Relaxed structures from a DFT study of these cases:
- H2 adsorbed on amorphous Ta2O5 with 4.7 OH per nm², carrying the product of O-H* + Mo(PhEt)2 → O-Mo(PhEt)(PhEt·H)*
- the reaction Mo(PhEt)(PhEt·H)* + H2 → MoH(PhEt)* + PhEt·H2 on amorphous Ta2O5 with 4.7 OH per nm², carrying the product of O-H* + Mo(PhEt)2 → O-Mo(PhEt)(PhEt·H)*
- the reaction Mo(PhEt)(PhEt·H)* + H2 → MoH(PhEt)(PhEt·H)* + H* (with that H on an atom that held the fragment) on amorphous Ta2O5 with 4.7 OH per nm², carrying the product of O-H* + Mo(PhEt)2 → O-Mo(PhEt)(PhEt·H)*

They can include metastable forms and reference structures, such as a clean host or a free molecule. Learned potentials proposed many of the starting structures, and made any amorphous part.

A slab (C16H32MoO66Ta24), relaxed in r2SCAN+rVV10 with the first 49 atoms held:
139
Lattice="11.1278 0 0 -0.443 11.4116 0 0 0 30" pbc="T T F"
H 3.724 9.519 6
H 2.882 7.387 6.176
O 2.842 9.295 6.318
O 2.924 6.495 6.567
H 0.595 9.244 6.573
H 1.854 0.684 7.546
O 0.745 9.534 7.479
H 6.773 5.905 7.679
O 9.882 7.999 7.74
O 7.698 6.181 7.752
O 4.599 10.292 7.785
O 2.536 0.328 8.125
O 4.84 5.154 8.054
Ta 2.679 9.712 8.248
Ta 3.183 6.081 8.387
O 7.596 0.341 8.471
O 9.711 10.951 8.577
H 5.228 4.592 8.747
O 1.61 5.16 8.701
O 10.525 2.332 8.774
O 10.202 5.142 8.752
Ta 9.133 6.652 8.841
O 3.209 7.957 8.753
Ta 5.841 0.005 9.033
O 1.934 2.64 8.963
Ta 10.502 9.309 9.037
O 4.866 1.625 9.154
Ta 9.224 1.087 9.33
Ta 0.372 3.85 9.551
O 7.918 2.576 9.663
O 1.227 9.526 9.707
Ta 3.028 1.444 9.814
O 8.508 8.423 9.819
O 3.427 10.754 9.916
O -0.254 7.551 10.128
O 3.652 5.792 10.381
O 8.093 5.994 10.474
O 5.946 4.169 10.618
O 5.814 10.594 10.649
Ta 7.89 4.029 10.814
O 9.86 3.814 10.904
O 9.649 0.663 11.041
O 5.704 8.032 10.97
O 10.435 9.963 11.014
O 1.763 1.004 11.234
O 3.557 2.826 11.165
O 1.224 3.877 11.188
Ta 7.494 7.897 11.373
O 2.809 8.551 11.393
Ta 0.812 8.426 11.54
Ta 4.322 4.61 11.552
Ta 4.383 9.507 11.608
Ta -0.212 11.397 12.216
O 1.223 6.759 12.401
O 7.683 9.366 12.506
O 3.798 11.206 12.51
O -0.036 2.019 12.573
O 8.019 3.503 12.588
Ta 1.962 2.707 12.719
O 10.199 8.084 12.681
O 0.969 9.967 12.748
O 2.913 4.599 12.946
O 5.357 5.507 12.901
Ta 10.046 3.582 12.964
O 9.98 5.417 12.984
O 7.688 6.775 12.984
O 4.805 8.974 13.344
O 9.649 11.111 13.648
O 3.592 2.303 13.68
O 1.664 0.876 13.767
O 0.797 3.91 13.849
Ta 1.731 5.834 14.012
Ta 9.647 7.014 14.048
Ta 3.543 0.397 14.087
O 3.055 7.141 14.232
Ta 8.162 10.169 14.233
O 6.646 11.275 14.201
Ta 6.481 5.947 14.325
O 9.42 3.17 14.757
O 0.142 6.685 14.915
O 8.617 8.432 14.906
O 2.892 10.069 14.999
Ta 3.984 8.537 15.134
O 8.335 5.674 15.167
H 0.248 10.309 15.221
O 6.297 4.263 15.256
O 5.65 7.23 15.285
O 4.896 0.772 15.43
H 10.371 0.931 15.487
O 2.321 5.269 15.824
Ta 8.033 3.781 15.863
Ta 6.619 0.309 16.091
O 5.396 9.677 16.128
C 0.03 10.726 16.192
O 7.935 10.668 16.22
C 10.858 0.501 16.349
O 7.435 2.022 16.264
H 1.9 4.521 16.255
H 6.105 9.088 16.414
H 2.946 6.903 16.745
O 3.272 7.823 16.775
H 7.729 7.86 16.792
H 1.255 9.294 17.273
H 10.035 7.312 17.411
C 0.622 10.17 17.36
C 10.553 1.049 17.612
O 8.572 4.227 17.635
H 9.887 1.898 17.692
C 8.101 8.213 17.744
Mo 9.535 10.26 17.781
O 6.157 0.24 17.964
C 9.413 7.925 18.056
H 6.258 9.16 18.304
H 5.074 11.043 18.337
H 8.2 3.814 18.419
C 0.474 10.832 18.602
C 0 0.494 18.788
C 7.149 8.75 18.775
H 0.895 7.9 18.99
C 9.982 8.506 19.234
H 0.433 3.164 19.381
H 6.795 7.958 19.458
C 7.925 9.836 19.46
H 0.923 10.394 19.486
H 10.673 5.873 19.574
C 0.138 7.953 19.778
C 9.209 9.494 19.91
H 7.406 10.658 19.938
H 1.77 2.213 20.025
C 10.977 1.2 20.101
H 9.924 1.466 20.242
C 0.716 2.459 20.165
C -0.086 6.548 20.348
H 0.526 8.606 20.564
H 0.847 6.139 20.739
H 9.688 10.045 20.714
H 0.121 0.525 20.917
H 0.607 2.962 21.128
H 10.308 6.566 21.156

A slab (C16H34MoO66Ta24), relaxed in r2SCAN+rVV10 with the first 49 atoms held:
141
Lattice="11.1278 0 0 -0.443 11.4116 0 0 0 30" pbc="T T F"
H 3.724 9.519 6
H 2.882 7.387 6.176
O 2.842 9.295 6.318
O 2.924 6.495 6.567
H 0.595 9.244 6.573
H 1.854 0.684 7.546
O 0.745 9.534 7.479
H 6.773 5.905 7.679
O 9.882 7.999 7.74
O 7.698 6.181 7.752
O 4.599 10.292 7.785
O 2.536 0.328 8.125
O 4.84 5.154 8.054
Ta 2.679 9.712 8.248
Ta 3.183 6.081 8.387
O 7.596 0.341 8.471
O 9.711 10.951 8.577
H 5.228 4.592 8.747
O 1.61 5.16 8.701
O 10.525 2.332 8.774
O 10.202 5.142 8.752
Ta 9.133 6.652 8.841
O 3.209 7.957 8.753
Ta 5.841 0.005 9.033
O 1.934 2.64 8.963
Ta 10.502 9.309 9.037
O 4.866 1.625 9.154
Ta 9.224 1.087 9.33
Ta 0.372 3.85 9.551
O 7.918 2.576 9.663
O 1.227 9.526 9.707
Ta 3.028 1.444 9.814
O 8.508 8.423 9.819
O 3.427 10.754 9.916
O -0.254 7.551 10.128
O 3.652 5.792 10.381
O 8.093 5.994 10.474
O 5.946 4.169 10.618
O 5.814 10.594 10.649
Ta 7.89 4.029 10.814
O 9.86 3.814 10.904
O 9.649 0.663 11.041
O 5.704 8.032 10.97
O 10.435 9.963 11.014
O 1.763 1.004 11.234
O 3.557 2.826 11.165
O 1.224 3.877 11.188
Ta 7.494 7.897 11.373
O 2.809 8.551 11.393
Ta 4.327 4.611 11.547
Ta 0.807 8.428 11.545
Ta 4.379 9.512 11.615
Ta 0.224 0.005 12.209
O 1.226 6.756 12.4
O -0.032 2.04 12.546
O 7.673 9.361 12.523
O 3.755 11.188 12.521
O 8.011 3.522 12.593
Ta 1.96 2.704 12.718
O 10.199 8.076 12.693
O 0.953 9.973 12.749
O 5.374 5.53 12.866
Ta 10.042 3.589 12.978
O 2.93 4.582 12.952
O 9.99 5.422 12.998
O 7.718 6.809 13.005
O 4.826 8.988 13.346
O 9.613 11.213 13.636
O 3.567 2.259 13.688
O 1.612 0.863 13.769
O 0.806 3.907 13.853
Ta 1.742 5.819 14
Ta 3.468 0.348 14.097
Ta 9.656 7.019 14.081
O 6.666 11.386 14.148
O 3.073 7.124 14.205
Ta 8.147 10.238 14.186
Ta 6.496 5.942 14.305
O 9.419 3.169 14.758
O 0.156 6.659 14.914
O 8.794 8.535 15.013
O 2.871 10.013 14.986
H -0.214 10.066 14.962
Ta 3.993 8.504 15.132
O 6.277 4.262 15.224
O 8.326 5.677 15.165
O 5.685 7.247 15.246
O 4.814 0.72 15.467
Ta 7.988 3.728 15.848
O 2.342 5.271 15.816
H 10.553 0.863 15.953
C -0.161 10.276 16.018
Ta 6.546 0.26 16.059
O 7.86 10.592 16.142
O 7.399 1.98 16.199
O 5.361 9.683 16.165
H 1.92 4.535 16.267
C 0.015 0.163 16.533
H 0.84 8.418 16.466
H 6.043 9.12 16.557
H 3.044 6.792 16.713
O 3.369 7.715 16.757
C 0.52 9.363 16.886
H 7.225 7.368 16.988
Mo 9.305 9.38 17.198
H 9.582 6.478 17.322
O 8.467 4.177 17.623
C 7.886 7.841 17.703
C 0.498 0.525 17.77
C 9.186 7.288 17.929
O 6.346 0.243 17.975
H 8.463 5.07 17.991
C 1.3 9.909 17.964
H 0.221 1.493 18.18
H 3.9 1.159 18.3
H 0.753 6.945 18.258
H 2.1 9.303 18.374
C 1.063 11.162 18.439
H 6.413 9.231 18.518
H 6.822 0.81 18.586
H 2.594 2.314 18.584
C 7.324 8.716 18.82
C 10.063 7.9 18.863
C 3.191 1.523 19.045
C 8.43 9.733 19.117
C 0.241 7.23 19.182
H 8.287 2.34 19.318
C 9.704 9.159 19.404
C 2.303 0.38 19.544
H 10.551 5.24 19.507
H 8.165 10.692 19.546
H 0.895 7.928 19.708
H 7.092 8.123 19.719
H 8.28 1.835 19.867
H 3.758 1.968 19.866
H 10.468 9.719 19.935
C 0.017 5.984 20.042
H 2.481 11.026 20.017
H 1.624 0.76 20.317
H 0.971 5.524 20.305
H 10.619 6.232 20.966

A slab (C16H34MoO66Ta24), relaxed in r2SCAN+rVV10 with the first 49 atoms held:
141
Lattice="11.1278 0 0 -0.443 11.4116 0 0 0 30" pbc="T T F"
H 3.724 9.519 6
H 2.882 7.387 6.176
O 2.842 9.295 6.318
O 2.924 6.495 6.567
H 0.595 9.244 6.573
H 1.854 0.684 7.546
O 0.745 9.534 7.479
H 6.773 5.905 7.679
O 9.882 7.999 7.74
O 7.698 6.181 7.752
O 4.599 10.292 7.785
O 2.536 0.328 8.125
O 4.84 5.154 8.054
Ta 2.679 9.712 8.248
Ta 3.183 6.081 8.387
O 7.596 0.341 8.471
O 9.711 10.951 8.577
H 5.228 4.592 8.747
O 1.61 5.16 8.701
O 10.525 2.332 8.774
O 10.202 5.142 8.752
Ta 9.133 6.652 8.841
O 3.209 7.957 8.753
Ta 5.841 0.005 9.033
O 1.934 2.64 8.963
Ta 10.502 9.309 9.037
O 4.866 1.625 9.154
Ta 9.224 1.087 9.33
Ta 0.372 3.85 9.551
O 7.918 2.576 9.663
O 1.227 9.526 9.707
Ta 3.028 1.444 9.814
O 8.508 8.423 9.819
O 3.427 10.754 9.916
O -0.254 7.551 10.128
O 3.652 5.792 10.381
O 8.093 5.994 10.474
O 5.946 4.169 10.618
O 5.814 10.594 10.649
Ta 7.89 4.029 10.814
O 9.86 3.814 10.904
O 9.649 0.663 11.041
O 5.704 8.032 10.97
O 10.435 9.963 11.014
O 1.763 1.004 11.234
O 3.557 2.826 11.165
O 1.224 3.877 11.188
Ta 7.494 7.897 11.373
O 2.809 8.551 11.393
Ta 4.327 4.611 11.548
Ta 0.809 8.43 11.545
Ta 4.379 9.51 11.614
Ta 0.222 0.005 12.212
O 1.226 6.758 12.399
O -0.031 2.04 12.546
O 7.683 9.363 12.513
O 3.757 11.188 12.517
O 8.016 3.527 12.593
Ta 1.962 2.704 12.718
O 10.206 8.085 12.707
O 0.956 9.976 12.75
O 5.377 5.525 12.872
Ta 10.054 3.599 12.967
O 2.931 4.586 12.952
O 9.988 5.432 13.005
O 7.718 6.812 13.012
O 4.822 8.98 13.343
O 9.599 11.214 13.629
O 3.569 2.264 13.685
O 1.615 0.866 13.769
O 0.807 3.912 13.85
Ta 1.748 5.828 14.002
Ta 3.474 0.351 14.093
Ta 9.658 7.029 14.092
O 6.617 11.326 14.14
O 3.075 7.132 14.211
Ta 8.138 10.232 14.187
Ta 6.498 5.935 14.311
O 9.433 3.159 14.747
O 0.162 6.67 14.915
H -0.212 10.014 14.948
O 8.762 8.536 15.018
O 2.886 10.024 14.998
Ta 4.005 8.511 15.136
O 6.296 4.26 15.234
O 8.343 5.675 15.177
O 5.681 7.234 15.253
O 4.83 0.742 15.444
Ta 8.029 3.749 15.843
O 2.345 5.276 15.819
H 10.603 0.863 15.854
C -0.159 10.259 15.997
Ta 6.563 0.299 16.052
O 5.388 9.674 16.15
O 7.869 10.643 16.142
O 7.411 2.002 16.194
H 1.922 4.542 16.271
C 0.053 0.175 16.46
H 0.821 8.404 16.514
H 6.101 9.11 16.483
H 3.016 6.811 16.71
O 3.365 7.725 16.761
C 0.512 9.368 16.9
H 7.192 7.408 17.093
Mo 9.305 9.423 17.208
H 9.475 6.452 17.525
O 8.549 4.158 17.621
C 0.557 0.58 17.672
H 5.135 5.856 17.805
C 7.866 7.922 17.766
O 6.22 0.286 17.949
C 1.309 9.944 17.949
H 0.307 1.573 18.037
C 9.143 7.35 18.032
H 3.798 1.406 18.096
H 5.581 5.436 18.228
H 8.344 3.604 18.379
H 0.697 6.973 18.371
H 2.095 9.337 18.383
H 5.156 11.138 18.419
C 1.107 11.223 18.368
H 6.414 9.359 18.502
H 2.481 2.468 18.585
C 7.318 8.857 18.839
C 3.153 1.681 18.933
C 10.028 7.996 18.928
C 8.434 9.874 19.101
C 0.194 7.316 19.281
C 2.366 0.47 19.444
C 9.699 9.29 19.409
H 8.178 10.86 19.467
H 3.779 2.106 19.72
H 10.423 5.389 19.71
H 0.864 8.024 19.771
H 7.075 8.303 19.76
H 10.476 9.859 19.91
H 2.607 11.141 19.868
C -0.061 6.121 20.201
H 1.711 0.791 20.265
H 0.877 5.629 20.465
H 10.574 6.435 21.124

A slab (C16H32MoO66Ta24), relaxed in r2SCAN+rVV10 with the first 49 atoms held:
139
Lattice="11.1278 0 0 -0.443 11.4116 0 0 0 30" pbc="T T F"
H 3.724 9.519 6
H 2.882 7.387 6.176
O 2.842 9.295 6.318
O 2.924 6.495 6.567
H 0.595 9.244 6.573
H 1.854 0.684 7.546
O 0.745 9.534 7.479
H 6.773 5.905 7.679
O 9.882 7.999 7.74
O 7.698 6.181 7.752
O 4.599 10.292 7.785
O 2.536 0.328 8.125
O 4.84 5.154 8.054
Ta 2.679 9.712 8.248
Ta 3.183 6.081 8.387
O 7.596 0.341 8.471
O 9.711 10.951 8.577
H 5.228 4.592 8.747
O 1.61 5.16 8.701
O 10.525 2.332 8.774
O 10.202 5.142 8.752
Ta 9.133 6.652 8.841
O 3.209 7.957 8.753
Ta 5.841 0.005 9.033
O 1.934 2.64 8.963
Ta 10.502 9.309 9.037
O 4.866 1.625 9.154
Ta 9.224 1.087 9.33
Ta 0.372 3.85 9.551
O 7.918 2.576 9.663
O 1.227 9.526 9.707
Ta 3.028 1.444 9.814
O 8.508 8.423 9.819
O 3.427 10.754 9.916
O -0.254 7.551 10.128
O 3.652 5.792 10.381
O 8.093 5.994 10.474
O 5.946 4.169 10.618
O 5.814 10.594 10.649
Ta 7.89 4.029 10.814
O 9.86 3.814 10.904
O 9.649 0.663 11.041
O 5.704 8.032 10.97
O 10.435 9.963 11.014
O 1.763 1.004 11.234
O 3.557 2.826 11.165
O 1.224 3.877 11.188
Ta 7.494 7.897 11.373
O 2.809 8.551 11.393
Ta 4.326 4.608 11.546
Ta 0.807 8.43 11.545
Ta 4.379 9.511 11.613
Ta 0.223 0.005 12.213
O 1.225 6.759 12.4
O -0.033 2.04 12.55
O 7.684 9.36 12.518
O 3.761 11.189 12.521
O 8.013 3.522 12.593
Ta 1.958 2.705 12.718
O 10.202 8.083 12.701
O 0.953 9.974 12.752
O 5.378 5.507 12.879
Ta 10.045 3.595 12.977
O 2.928 4.588 12.95
O 9.984 5.428 12.994
O 7.716 6.807 13.006
O 4.823 8.979 13.341
O 9.601 11.218 13.633
O 3.569 2.269 13.687
O 1.621 0.866 13.766
O 0.805 3.912 13.851
Ta 1.748 5.826 14
Ta 3.484 0.358 14.098
Ta 9.653 7.022 14.082
O 3.07 7.136 14.214
Ta 8.14 10.235 14.19
O 6.626 11.326 14.153
Ta 6.502 5.931 14.309
O 9.429 3.182 14.763
O 0.152 6.654 14.911
H -0.248 10.012 14.945
O 8.769 8.532 15.017
O 2.889 10.029 15.004
Ta 4.008 8.515 15.133
O 8.338 5.685 15.173
O 5.691 7.238 15.241
O 6.302 4.266 15.263
O 4.843 0.746 15.445
O 2.344 5.275 15.818
H 10.739 0.876 15.926
Ta 8.024 3.751 15.877
C -0.159 10.219 16
Ta 6.571 0.301 16.073
O 5.396 9.671 16.143
O 7.43 1.991 16.21
O 7.882 10.637 16.154
H 1.914 4.542 16.266
H 0.736 8.3 16.436
C 0.17 0.141 16.496
H 6.106 9.103 16.468
H 3.066 6.792 16.709
O 3.401 7.712 16.762
C 0.495 9.271 16.851
H 7.215 7.377 17.042
Mo 9.298 9.393 17.202
H 9.568 6.487 17.443
O 8.556 4.189 17.632
C 0.794 0.505 17.663
C 7.878 7.879 17.736
C 1.352 9.763 17.89
O 6.209 0.273 17.956
H 0.667 1.519 18.035
C 9.171 7.328 18.005
H 8.443 5.033 18.084
H 2.087 9.078 18.287
C 1.291 11.054 18.317
H 0.704 6.925 18.418
H 6.41 9.297 18.479
H 5.144 11.161 18.463
C 7.32 8.803 18.814
H 3.255 1.016 18.876
C 10.034 7.971 18.93
C 8.424 9.835 19.09
C 0.191 7.293 19.312
H 3.726 10.071 19.272
C 2.66 0.226 19.351
C 9.689 9.259 19.413
H 8.152 10.818 19.452
H 7.085 8.245 19.735
H 10.428 5.364 19.784
H 0.857 8.009 19.794
H 10.456 9.829 19.929
C 3.149 10.635 20.013
H 2.068 0.737 20.121
C -0.081 6.126 20.263
H 0.853 5.654 20.57
H 2.593 9.893 20.592
H 3.845 11.135 20.688
H 10.525 6.465 21.16

A slab (C8H22MoO66Ta24), relaxed in r2SCAN+rVV10 with the first 49 atoms held:
121
Lattice="11.1278 0 0 -0.443 11.4116 0 0 0 30" pbc="T T F"
H 3.724 9.519 6
H 2.882 7.387 6.176
O 2.842 9.295 6.318
O 2.924 6.495 6.567
H 0.595 9.244 6.573
H 1.854 0.684 7.546
O 0.745 9.534 7.479
H 6.773 5.905 7.679
O 9.882 7.999 7.74
O 7.698 6.181 7.752
O 4.599 10.292 7.785
O 2.536 0.328 8.125
O 4.84 5.154 8.054
Ta 2.679 9.712 8.248
Ta 3.183 6.081 8.387
O 7.596 0.341 8.471
O 9.711 10.951 8.577
H 5.228 4.592 8.747
O 1.61 5.16 8.701
O 10.525 2.332 8.774
O 10.202 5.142 8.752
Ta 9.133 6.652 8.841
O 3.209 7.957 8.753
Ta 5.841 0.005 9.033
O 1.934 2.64 8.963
Ta 10.502 9.309 9.037
O 4.866 1.625 9.154
Ta 9.224 1.087 9.33
Ta 0.372 3.85 9.551
O 7.918 2.576 9.663
O 1.227 9.526 9.707
Ta 3.028 1.444 9.814
O 8.508 8.423 9.819
O 3.427 10.754 9.916
O -0.254 7.551 10.128
O 3.652 5.792 10.381
O 8.093 5.994 10.474
O 5.946 4.169 10.618
O 5.814 10.594 10.649
Ta 7.89 4.029 10.814
O 9.86 3.814 10.904
O 9.649 0.663 11.041
O 5.704 8.032 10.97
O 10.435 9.963 11.014
O 1.763 1.004 11.234
O 3.557 2.826 11.165
O 1.224 3.877 11.188
Ta 7.494 7.897 11.373
O 2.809 8.551 11.393
Ta 4.334 4.613 11.545
Ta 0.816 8.416 11.562
Ta 4.379 9.523 11.6
Ta 0.238 0 12.213
O 1.222 6.721 12.351
O 7.711 9.45 12.389
O 3.773 11.225 12.487
O -0.036 2.043 12.556
O 8.013 3.536 12.588
Ta 1.953 2.71 12.708
O 0.996 9.995 12.723
O 2.941 4.576 12.939
O 5.387 5.535 12.869
O 10.287 8.134 12.893
Ta 10.063 3.633 12.969
O 7.725 6.862 13.02
O 9.945 5.472 13.076
O 4.873 9.048 13.333
O 3.575 2.302 13.7
O 9.649 11.225 13.66
O 1.639 0.878 13.775
O 0.8 3.927 13.81
Ta 1.774 5.83 13.99
Ta 8.061 10.361 14.034
O 7.067 0.116 14.079
Ta 3.504 0.394 14.067
O 3.036 7.253 14.096
Ta 9.673 7.041 14.222
Ta 6.493 5.974 14.313
O 9.401 3.198 14.739
O 0.253 6.521 14.932
O 8.394 8.543 14.874
O 2.876 10.078 14.977
Ta 3.972 8.538 15.087
O 6.274 4.289 15.231
O 8.313 5.7 15.191
O 5.617 7.234 15.256
O 4.829 0.773 15.465
H 3.269 4.551 15.733
O 2.552 5.192 15.7
Ta 8.002 3.752 15.853
H 1.003 9.816 15.864
O 7.804 10.583 16.031
Ta 6.55 0.313 16.057
O 5.348 9.715 16.122
H 9.848 7.554 16.206
O 7.403 2.008 16.259
H 11.079 0.367 16.356
H 6.041 9.14 16.471
Mo 9.293 9.181 16.544
H 3.052 6.816 16.657
O 3.294 7.762 16.702
C 0.291 9.775 16.675
C 10.598 10.899 16.986
H 0.778 7.766 17.199
C 0.191 8.626 17.487
O 8.511 4.227 17.606
H 10.827 5.839 17.655
H 9.022 5.011 17.828
O 6.333 0.205 17.962
C 9.705 10.832 18.084
H 9.449 0.234 18.236
C 10.281 8.473 18.443
H 5.371 10.954 18.422
C -0.177 6.029 18.727
C 9.454 9.607 18.739
H 0.885 6.227 18.878
H 9.03 6.931 19.198
C 10.095 7.192 19.212
H 10.711 5.117 19.276
H 8.693 9.537 19.505
H 10.333 7.393 20.263

A slab (C16H34MoO66Ta24), relaxed in r2SCAN+rVV10 with the first 49 atoms held:
141
Lattice="11.1278 0 0 -0.443 11.4116 0 0 0 30" pbc="T T F"
H 3.724 9.519 6
H 2.882 7.387 6.176
O 2.842 9.295 6.318
O 2.924 6.495 6.567
H 0.595 9.244 6.573
H 1.854 0.684 7.546
O 0.745 9.534 7.479
H 6.773 5.905 7.679
O 9.882 7.999 7.74
O 7.698 6.181 7.752
O 4.599 10.292 7.785
O 2.536 0.328 8.125
O 4.84 5.154 8.054
Ta 2.679 9.712 8.248
Ta 3.183 6.081 8.387
O 7.596 0.341 8.471
O 9.711 10.951 8.577
H 5.228 4.592 8.747
O 1.61 5.16 8.701
O 10.525 2.332 8.774
O 10.202 5.142 8.752
Ta 9.133 6.652 8.841
O 3.209 7.957 8.753
Ta 5.841 0.005 9.033
O 1.934 2.64 8.963
Ta 10.502 9.309 9.037
O 4.866 1.625 9.154
Ta 9.224 1.087 9.33
Ta 0.372 3.85 9.551
O 7.918 2.576 9.663
O 1.227 9.526 9.707
Ta 3.028 1.444 9.814
O 8.508 8.423 9.819
O 3.427 10.754 9.916
O -0.254 7.551 10.128
O 3.652 5.792 10.381
O 8.093 5.994 10.474
O 5.946 4.169 10.618
O 5.814 10.594 10.649
Ta 7.89 4.029 10.814
O 9.86 3.814 10.904
O 9.649 0.663 11.041
O 5.704 8.032 10.97
O 10.435 9.963 11.014
O 1.763 1.004 11.234
O 3.557 2.826 11.165
O 1.224 3.877 11.188
Ta 7.494 7.897 11.373
O 2.809 8.551 11.393
Ta 4.327 4.611 11.547
Ta 0.807 8.427 11.545
Ta 4.378 9.512 11.615
Ta 0.224 0.004 12.209
O 1.226 6.756 12.4
O -0.032 2.04 12.546
O 7.673 9.361 12.522
O 3.755 11.189 12.521
O 8.01 3.522 12.593
Ta 1.959 2.704 12.718
O 10.2 8.076 12.694
O 0.954 9.973 12.749
O 5.374 5.529 12.867
Ta 10.042 3.59 12.978
O 2.93 4.582 12.952
O 9.99 5.422 12.998
O 7.718 6.809 13.005
O 4.826 8.989 13.346
O 9.614 11.212 13.637
O 3.566 2.26 13.689
O 1.612 0.863 13.769
O 0.806 3.907 13.853
Ta 1.742 5.819 14.001
Ta 3.468 0.349 14.097
Ta 9.656 7.02 14.082
O 6.667 11.386 14.148
O 3.072 7.126 14.206
Ta 8.147 10.238 14.186
Ta 6.496 5.942 14.305
O 9.418 3.169 14.758
O 0.156 6.659 14.915
O 8.791 8.534 15.012
O 2.871 10.014 14.986
H -0.204 10.057 14.958
Ta 3.993 8.505 15.132
O 6.277 4.262 15.226
O 8.326 5.677 15.166
O 5.684 7.247 15.245
O 4.814 0.721 15.467
Ta 7.989 3.728 15.849
O 2.344 5.271 15.815
H 10.548 0.854 15.939
C -0.159 10.27 16.014
Ta 6.547 0.261 16.059
O 7.86 10.592 16.142
O 7.399 1.98 16.199
O 5.361 9.684 16.165
H 1.926 4.532 16.264
C 0.012 0.158 16.524
H 0.845 8.416 16.475
H 6.043 9.121 16.556
H 3.045 6.793 16.715
O 3.369 7.717 16.757
C 0.521 9.362 16.889
H 7.223 7.375 16.991
Mo 9.308 9.381 17.195
H 9.576 6.479 17.328
O 8.472 4.175 17.624
C 7.884 7.848 17.705
C 0.489 0.526 17.76
C 9.182 7.292 17.934
O 6.344 0.246 17.975
H 8.469 5.068 17.993
C 1.298 9.915 17.966
H 0.205 1.493 18.168
H 3.897 1.169 18.309
H 0.741 6.929 18.266
H 2.1 9.315 18.38
C 1.055 11.17 18.435
H 6.415 9.246 18.515
H 6.819 0.812 18.587
H 2.577 2.317 18.556
C 7.324 8.728 18.819
C 10.06 7.904 18.866
C 3.174 1.539 19.038
C 8.432 9.742 19.114
C 0.236 7.231 19.189
H 8.295 2.329 19.336
C 9.704 9.165 19.404
C 2.287 0.397 19.541
H 8.171 10.705 19.535
H 10.523 5.256 19.552
H 0.896 7.931 19.701
H 7.089 8.138 19.719
H 8.29 1.832 19.893
H 3.724 2.002 19.86
H 10.469 9.724 19.934
H 2.464 11.049 20.024
C 0.006 6 20.068
H 1.601 0.782 20.306
H 0.957 5.53 20.327
H 10.623 6.268 20.995

A slab (C16H34MoO66Ta24), relaxed in r2SCAN+rVV10 with the first 49 atoms held:
141
Lattice="11.1278 0 0 -0.443 11.4116 0 0 0 30" pbc="T T F"
H 3.724 9.519 6
H 2.882 7.387 6.176
O 2.842 9.295 6.318
O 2.924 6.495 6.567
H 0.595 9.244 6.573
H 1.854 0.684 7.546
O 0.745 9.534 7.479
H 6.773 5.905 7.679
O 9.882 7.999 7.74
O 7.698 6.181 7.752
O 4.599 10.292 7.785
O 2.536 0.328 8.125
O 4.84 5.154 8.054
Ta 2.679 9.712 8.248
Ta 3.183 6.081 8.387
O 7.596 0.341 8.471
O 9.711 10.951 8.577
H 5.228 4.592 8.747
O 1.61 5.16 8.701
O 10.525 2.332 8.774
O 10.202 5.142 8.752
Ta 9.133 6.652 8.841
O 3.209 7.957 8.753
Ta 5.841 0.005 9.033
O 1.934 2.64 8.963
Ta 10.502 9.309 9.037
O 4.866 1.625 9.154
Ta 9.224 1.087 9.33
Ta 0.372 3.85 9.551
O 7.918 2.576 9.663
O 1.227 9.526 9.707
Ta 3.028 1.444 9.814
O 8.508 8.423 9.819
O 3.427 10.754 9.916
O -0.254 7.551 10.128
O 3.652 5.792 10.381
O 8.093 5.994 10.474
O 5.946 4.169 10.618
O 5.814 10.594 10.649
Ta 7.89 4.029 10.814
O 9.86 3.814 10.904
O 9.649 0.663 11.041
O 5.704 8.032 10.97
O 10.435 9.963 11.014
O 1.763 1.004 11.234
O 3.557 2.826 11.165
O 1.224 3.877 11.188
Ta 7.494 7.897 11.373
O 2.809 8.551 11.393
Ta 4.33 4.615 11.548
Ta 0.809 8.428 11.546
Ta 4.378 9.51 11.617
Ta 0.219 0.003 12.211
O 1.23 6.757 12.4
O -0.027 2.036 12.539
O 7.681 9.358 12.525
O 3.749 11.182 12.531
O 8.018 3.533 12.596
Ta 1.968 2.698 12.714
O 10.211 8.088 12.71
O 0.96 9.978 12.745
O 5.375 5.546 12.858
Ta 10.063 3.598 12.963
O 2.937 4.574 12.954
O 10.006 5.432 12.989
O 7.728 6.81 13.001
O 4.818 8.978 13.344
O 9.612 11.202 13.642
O 3.569 2.245 13.687
O 1.603 0.86 13.775
O 0.814 3.904 13.848
Ta 1.747 5.816 14
Ta 3.447 0.336 14.104
Ta 9.664 7.015 14.085
O 6.632 11.325 14.149
O 3.087 7.107 14.202
Ta 8.153 10.217 14.201
Ta 6.494 5.949 14.303
O 9.453 3.164 14.739
O 0.164 6.659 14.916
O 8.772 8.519 15.026
H -0.223 10.005 14.978
O 2.865 10.002 14.99
Ta 3.994 8.495 15.136
O 6.269 4.29 15.231
O 8.34 5.67 15.152
O 5.684 7.249 15.249
O 4.771 0.72 15.509
Ta 8.008 3.731 15.804
O 2.337 5.264 15.818
H 10.622 0.845 15.912
Ta 6.522 0.271 16.023
C -0.168 10.231 16.032
O 7.374 1.997 16.053
O 5.366 9.671 16.143
O 7.866 10.611 16.146
H 1.894 4.543 16.272
C 0.056 0.14 16.515
H 0.798 8.361 16.514
H 6.065 9.117 16.517
H 3.031 6.784 16.713
O 3.358 7.707 16.755
C 0.498 9.321 16.915
H 7.12 7.388 17.07
Mo 9.265 9.379 17.213
H 9.394 6.397 17.425
O 8.509 4.11 17.59
C 0.567 0.524 17.732
C 7.808 7.874 17.75
O 6.458 0.275 17.941
C 9.081 7.277 17.973
C 1.277 9.862 17.992
H 0.347 1.522 18.102
H 3.97 1.074 18.343
H 8.385 3.497 18.32
H 0.633 6.846 18.26
H 2.045 9.237 18.432
C 1.084 11.137 18.435
H 7.151 0.014 18.549
H 2.679 2.256 18.571
H 6.358 9.264 18.582
C 9.988 7.871 18.879
C 7.277 8.755 18.877
C 3.246 1.461 19.061
H 9.077 1.635 19.095
C 8.408 9.752 19.147
C 0.147 7.159 19.19
C 9.681 9.151 19.403
C 2.321 0.343 19.549
H 10.347 5.232 19.549
H 8.192 10.696 19.639
H 8.831 1.931 19.734
H 0.834 7.835 19.7
H 7.052 8.161 19.777
H 3.797 1.906 19.892
H 10.464 9.696 19.922
H 2.469 10.977 20.04
C -0.116 5.93 20.062
H 1.636 0.746 20.307
H 0.817 5.412 20.291
H 10.538 6.213 21.005
